Simulation summary

Calculations on the (110) surface plane of O7V2Y2 (space group C2/m, No. 12) (5.3 Å thick film) with r2SCAN yield a specific surface energy of 1.13 J/m^2.

With LDA, we obtain for the (010) surface plane of CrN3Zr2 (space group Immm, No. 71) (9.0 Å thick film) (remark: doubtful: it includes the strain energy of another functional's geometry) a specific surface energy of 1.59 J/m^2.